Simulation summary

## C6H3F3 [C2/c], at 6 GPa
rVV10 results
remark: doubtful
directional harmonic mean hole mass ⟨1/m$_{h}$*⟩⁻¹: 3.614 m_e

## Ni2CoAl3 [P3m1]
HSE03 results
mean density of states in a window of roughly ±0.2 eV centred on E$_{F}$: 0.323 states/eV per atom
spin polarization around the Fermi energy: -13.50 %
maximum spin magnetic moment on a single atom: 1.998 μB

## monoclinic Mg-Cu-Ag-Zn compound MgCuAgZn$_{6}$ [Cm], +1.5% biaxial strain in (010), no Poisson relaxation
PBEsol results
mean density of states in a window of roughly ±0.2 eV centred on E$_{F}$: 0.278 states/eV per atom
total energy per atom referenced to zero strain: 4.092 meV per atom
average in-plane stress (tensile positive): 2.842 GPa

## tetragonal Mo-Ag-Ni-Al compound Mo$_{2}$Ag$_{2}$NiAl$_{3}$ [P4mm]
LDA results
calculated energy gap: 0.00 eV

## triclinic CuZn$_{2}$P$_{2}$O$_{8}$ [P$\bar{1}$], (100) plane strained biaxially by -1.2%
r2SCAN results
V/N: 10.9 Å³ per atom

## rhombohedral potassium lithium lanthanum bromide KLi$_{2}$LaBr$_{6}$ [R3]
MACE-MPA-0 (machine-learned potential) results
K$_{0}$: 14 GPa

## trigonal SnMg$_{7}$S$_{6}$Se$_{2}$ [P3m1]
PBEsol results
V/N: 24.5 Å³ per atom

## MgYRh2Ge2 [P-3m1]
WC results
mean density of states in a window of roughly ±0.2 eV centred on E$_{F}$: 0.443 states/eV per atom

## tetragonal terbium copper arsenide TbCuAs$_{2}$ [P4/nmm], (001) plane strained biaxially by -0.75%
PBEsol results
mean density of states in a window of roughly ±0.2 eV centred on E$_{F}$: 1.986 states/eV per atom
spin polarization around the Fermi energy: -87.59 %
maximum spin magnetic moment on a single atom: 5.920 μB
total energy per atom referenced to zero strain: 1.187 meV per atom
average in-plane stress (tensile positive): -1.413 GPa

## tetragonal CClP [I4mm], 1.5 GPa
rVV10 results
calculated minimum direct band gap: 2.561 eV

## rhombohedral sodium scandium oxide NaScO$_{2}$ [R$\bar{3}$m]
PBEsol+U results
remark: doubtful: the cell is unstable against strain in DFT
elastic modulus C$_{11}$: 201.1 GPa
elastic modulus C$_{12}$: 55.07 GPa
elastic modulus C$_{13}$: 32.39 GPa
elastic modulus C$_{33}$: 288.2 GPa
elastic modulus C$_{44}$: -28.93 GPa

## rhombohedral InSbSe$_{2}$ [R3m]
rVV10 results
V/N: 29.4 Å³ per atom

## Cr3Mo5 [Im-3m]
r2SCAN+rVV10 results
V/N: 14.0 Å³ per atom

## trigonal zirconium platinum sulfide Zr$_{2}$PtS$_{6}$ [P$\bar{3}$1m], (0001) plane strained biaxially by +1%
rev-vdW-DF2 results
calculated minimum direct band gap: 1.238 eV

## CsAuS [Cmcm]
MACE-MPA-0 (machine-learned potential) results
remark: doubtful: it relaxed to a cell whose proportions differ from the given one's by over 8%
V/N: 36.1 Å³ per atom

## tetragonal Co-Ag-Cu compound CoAg$_{2}$Cu$_{2}$ [I4/mmm], (001) plane strained biaxially by +2%
PBEsol results
remark: doubtful
E$_{MAE}$ (easy axis > 0): 0.020 meV per atom
volumetric magnetocrystalline anisotropy K$_{mc}$ (positive for easy axis, negative for easy plane): 0.234 MJ/m³

## trigonal cesium lithium uranium oxide Cs$_{2}$Li$_{4}$UO$_{6}$ [P$\bar{3}$m1]
MACE-MPA-0 (machine-learned potential) results
V/N: 15.4 Å³ per atom

## orthorhombic niobium vanadium molybdenum silicide NbV$_{3}$Mo$_{2}$Si$_{2}$ [Pmm2], under uniaxial strain of +1.5% in the [010] direction
MACE-MPA-0 (machine-learned potential) results
total energy per atom referenced to zero strain: 3.292 meV per atom
uniaxial stress (tension positive): 4.801 GPa

## Hf4ZrS10 [C2/m]
evGW0@r2SCAN results
calculated energy gap: 2.03 eV

## orthorhombic indium gallium telluride InGaTe$_{3}$ [Cmc2$_{1}$]
HSE06+D3 results
calculated energy gap: 1.15 eV

## trigonal ordered Sr$_{0.5}$Ca$_{0.5}$AgAs$_{0.5}$P$_{0.5}$ [P$\bar{3}$m1], (0001) plane strained biaxially by +3%
PBEsol results
V/N: 22.9 Å³ per atom

## orthorhombic Mn-Ni-Ga compound MnNi$_{5}$Ga$_{6}$ [Immm]
HSE03 results
remark: not the ground state
calculated energy gap: 0.00 eV

## cubic Sc$_{4}$NiPt$_{3}$Cu$_{4}$Sn$_{4}$ [P$\bar{4}$3m], (001) plane strained biaxially by +2%
PBEsol results
V/N: 16.4 Å³ per atom

## monoclinic magnesium tantalum oxide Mg$_{2}$Ta$_{3}$O$_{8}$ [C2/m], fixed Mg$_{2}$V$_{3}$O$_{8}$ cell
HSE06 results
remark: doubtful: a missing or small moment may come from starting with too little spin, or none
mean density of states in a window of roughly ±0.4 eV centred on E$_{F}$: 0.118 states/eV per atom